DFT results

Within transition-state theory with Eckart tunneling on PW6B95-D3(BJ)//ωB97X-D3(BJ) (ωB97X-V for some structures), the bimolecular gas-phase exchange WF6 + In(CH3)3 → W(CH3)F5 + In(CH3)2F (remark: not checked against measurements) is found to have a log10 of the rate constant in cm³ molecule⁻¹ s⁻¹ (100 °C, high-pressure limit) of -22.2, a log10 of the rate constant in cm³ molecule⁻¹ s⁻¹ (200 °C, high-pressure limit) of -20.7, a log10 of the rate constant in cm³ molecule⁻¹ s⁻¹ (300 °C, high-pressure limit) of -19.8 and a log10 of the rate constant in cm³ molecule⁻¹ s⁻¹ (400 °C, high-pressure limit) of -19.1.